Computed values

CdIn [#88] by r2SCAN, for the best-conducting or the mean polarisation => lowest plasmon energy ħω_p (highest-conductivity or averaged polarization) 9.67 eV
Ca4Ir6O19 [#197] by r2SCAN => cell volume per atom 13 A^3/atom
LiAl2B4N [#166] by r2SCAN => shear modulus of elasticity 113 GPa, modulus of elasticity in tension 273 GPa
defect chalcopyrite ZnGa2Te4, (1 0 1)-oriented surface by r2SCAN+rVV10 => surface energy per unit area 0.5 J/m^2
LiMgTa2O4F [#188] by r2SCAN => shear modulus of elasticity 98 GPa, modulus of elasticity in tension 242 GPa
Pd2HfS6 [P-3m1], start: r²SCAN, carriers: electrons by G0W0 from r2SCAN, with spin-orbit coupling where it matters, at 300 K => G0W0 electron density-of-states effective mass 3.09 m0
WTeSe [#164], temperature: 300 by Boltzmann equation in r2SCAN+rVV10 => κl,avg (300 K, phonon BTE, r2SCAN) 24.61 W/m·K, lowest principal lattice thermal conductivity at 300 K from the phonon Boltzmann equation with r2SCAN force constants 1.20 W/m·K, lattice thermal conductivity anisotropy κ_max/κ_min at 300 K (dispersion-corrected r2SCAN) 30.2, r2SCAN+vdW average phonon linewidth-to-frequency ratio at 300 K 0.3 %, r2SCAN BTE coherent share of κ_lat at 300 K 0.00 %
ScAlRhTa3O6F12 [#2] by r2SCAN+rVV10 => total magnetic moment per atom 0.0 μB/atom